DFT results

* InGaZnO4 in a low-density amorphous state at 4.75 g/cm³, O atom (bonded to 2 In and 1 Ga; 2.79 Å from the defect) at interstitial H (charge +1; as a hydroxyl; nearest metals Ga at 2.4 Å, Ga at 2.6 Å, Zn at 2.7 Å, Zn at 2.9 Å and In at 3.2 Å): DFT (r2SCAN) (remark: not checked against measurements; a learned potential made the glass; without the cell's charged background, about 0.2 eV higher per unit of positive charge; with the core hole its sign may differ) O 1s binding energy shift in the initial-state approximation, relative to the O mean in the pristine film -0.01 eV, initial-state ΔBE(O 1s) vs. the same atom without the defect 0.19 eV